According to hybrid DFT (HSE06), interstitial Ta in trigonal Te [P3_121, No. 152] has a distance from the Ta atom to its nearest neighbour, Te (charge +3) of 2.63 Å, a distance from the Ta atom to its nearest neighbour, Te (charge +2) of 2.63 Å, a distance from the Ta atom to its nearest neighbour, Te (charge 0) of 2.64 Å and a distance from the Ta atom to its nearest neighbour, Te (charge -1) of 2.63 Å.